DFT results

Crystal; Space group; System; experiment; Theory; Result
Ta2Se5; P21/m; -; -; r2SCAN+rVV10; "D_calc 8.13 g/cc; formation energy ΔEcp relative to the most competing phases 42 meV atom⁻¹; cohesive energy 5.11 eV atom⁻¹; electronic DOS g(EF) 0.24 per eV per atom"
CoF3; C2/c, No. 15; -; CoF3 (phase not stated): density 3.88 g/cm³ (hexagonal crystals); r2SCAN+U; "D_calc 4.01 g/cc; formation energy ΔEcp relative to the most competing phases -130 meV atom⁻¹"
BiSc3Te6; R3m, No. 160; -; -; r2SCAN+rVV10; "D_calc 5.89 g/cc; formation energy ΔEcp relative to the most competing phases 49 meV atom⁻¹; cohesive energy 4.12 eV atom⁻¹"
Au5BO4; P-1, No. 2; -; -; r²SCAN; "D_calc 11.99 g/cc; formation energy ΔEcp relative to the most competing phases 65 meV atom⁻¹; cohesive energy 4.10 eV atom⁻¹; electronic DOS g(EF) 0.13 per eV per atom"
NiGa2Sb3; P4/mmm, No. 123; -; -; r2SCAN+rVV10; "D_calc 7.22 g/cc; formation energy ΔEcp relative to the most competing phases 326 meV atom⁻¹; cohesive energy 3.13 eV atom⁻¹; electronic DOS g(EF) 0.50 per eV per atom"
AuInS2; I-42m, No. 121; -; -; r2SCAN+rVV10; "D_calc 6.20 g/cc; cohesive energy 3.60 eV atom⁻¹"
TeO3; P-1, No. 2; -; TeO3 (amorphous): density 5075 kg/m³; r²SCAN; "D_calc 4.97 g/cc; formation energy ΔEcp relative to the most competing phases 238 meV atom⁻¹; cohesive energy 3.39 eV atom⁻¹"
LaHfSbO5; P-4, No. 81; -; -; r2SCAN+rVV10; "D_calc 7.48 g/cc; formation energy ΔEcp relative to the most competing phases 54 meV atom⁻¹; cohesive energy 6.59 eV atom⁻¹"
CrRuO5; P-1; -; -; r2SCAN+rVV10; "D_calc 4.22 g/cc; formation energy ΔEcp relative to the most competing phases 119 meV atom⁻¹; cohesive energy 4.91 eV atom⁻¹"
Sr3In2N4; C2/c; no spin; -; r²SCAN; "D_calc 5.69 g/cc; cohesive energy 3.79 eV atom⁻¹"
LiSi3N4; Cm; -; -; r²SCAN; "D_calc 2.70 g/cc; formation energy ΔEcp relative to the most competing phases 127 meV atom⁻¹; cohesive energy 5.49 eV atom⁻¹"
La3Nb2Ge2; P4/nmm, No. 129; -; -; r²SCAN; "D_calc 6.75 g/cc; formation energy ΔEcp relative to the most competing phases 92 meV atom⁻¹; cohesive energy 5.19 eV atom⁻¹; electronic DOS g(EF) 0.58 per eV per atom"
Zr4C3; Pm-3m, No. 221; -; -; r²SCAN; "D_calc 6.43 g/cc; formation energy ΔEcp relative to the most competing phases 133 meV atom⁻¹; cohesive energy 7.31 eV atom⁻¹; electronic DOS g(EF) 0.26 per eV per atom"
SrFe6Sb; P-1, No. 2; -; -; r²SCAN; "D_calc 6.30 g/cc; formation energy ΔEcp relative to the most competing phases 62 meV atom⁻¹; cohesive energy 4.27 eV atom⁻¹; electronic DOS g(EF) 0.56 per eV per atom"
Zr2GeO6; I4_1/a, No. 88; -; -; r²SCAN; "D_calc 5.98 g/cc; formation energy ΔEcp relative to the most competing phases 16 meV atom⁻¹; cohesive energy 6.69 eV atom⁻¹"
NbPdS3; Immm; -; -; r2SCAN+rVV10; "D_calc 4.78 g/cc; formation energy ΔEcp relative to the most competing phases 148 meV atom⁻¹; cohesive energy 4.87 eV atom⁻¹; electronic DOS g(EF) 0.24 per eV per atom"
Cs2Cr3Se4; Cm, No. 8; -; -; r²SCAN; "D_calc 4.46 g/cc; formation energy ΔEcp relative to the most competing phases -11 meV atom⁻¹; cohesive energy 3.43 eV atom⁻¹"
YAlSiTe; P3m1; -; -; r2SCAN+rVV10; "D_calc 4.35 g/cc; formation energy ΔEcp relative to the most competing phases 96 meV atom⁻¹; cohesive energy 4.63 eV atom⁻¹"
W4Zn3; P321; -; -; r²SCAN; "D_calc 14.39 g/cc; formation energy ΔEcp relative to the most competing phases 33 meV atom⁻¹; cohesive energy 5.15 eV atom⁻¹; electronic DOS g(EF) 0.27 per eV per atom"
CoInIrS4; Imma, No. 74; -; -; r2SCAN+rVV10; "D_calc 6.24 g/cc; formation energy ΔEcp relative to the most competing phases 37 meV atom⁻¹; cohesive energy 4.50 eV atom⁻¹"
NdVAsO; P4/nmm, No. 129; -; -; r²SCAN; "D_calc 6.55 g/cc; formation energy ΔEcp relative to the most competing phases 28 meV atom⁻¹; electronic DOS g(EF) 0.38 per eV per atom"
YScHfSe5; C2/m; -; -; r2SCAN+rVV10; "D_calc 5.55 g/cc; formation energy ΔEcp relative to the most competing phases 16 meV atom⁻¹; cohesive energy 5.46 eV atom⁻¹"
Ba5Ta2W2O13; Cmcm, No. 63; -; -; r²SCAN; "D_calc 8.52 g/cc; formation energy ΔEcp relative to the most competing phases 122 meV atom⁻¹; cohesive energy 6.48 eV atom⁻¹"
Mn7Pd9; I4/mmm, No. 139; -; -; r²SCAN; "D_calc 9.43 g/cc; formation energy ΔEcp relative to the most competing phases -9 meV atom⁻¹; cohesive energy 4.24 eV atom⁻¹; electronic DOS g(EF) 0.25 per eV per atom"